Computed values

| Formula | Symmetry | Case | Theory | Remark | Result |
|---|---|---|---|---|---|
| t-tellurium | - | ε_biax = -1.6% in the (0001) plane | PET-OMat-S+D3(BJ) (machine-learned potential) | - | strain energy 0.400 meV atom⁻¹; average in-plane stress (σ_xx + σ_yy)/2 (tensile > 0) -0.134 GPa |
| NaBiF₂Br₂ | P4mm, #99 | biaxially strained by +2% in the (001) plane, cell otherwise fixed | GGA-PBE | - | strain energy 4.016 meV atom⁻¹; average in-plane stress (σ_xx + σ_yy)/2 (tensile > 0) 1.670 GPa |
| 1T-stannic selenide | P-3m1, #164 | uniaxial [1-100] strain of +1.5% | PBE+D3(BJ) | - | strain energy 1.498 meV atom⁻¹; uniaxial stress (+ tensile, − compressive) 1.301 GPa |
| FeCrSiGe | P2₁, #4 | biaxially strained by +1% in the (100) plane, cell otherwise fixed | GGA-PBEsol | doubtful | strain energy 3.124 meV atom⁻¹ |